First-principles data

compound & case & method & remark & ΔE_ads for the molecularly adsorbed state (negative = stable) [eV] \\
\hline
bare RuO2(110) & HfCl4 adsorbed, 1.18 nm² cell & rev-vdW-DF2//r2SCAN+rVV10 & this method missed its lab check on desorption; its electronic state is in doubt; r2SCAN+rVV10's magnetism here may be an artefact & -3.07 \\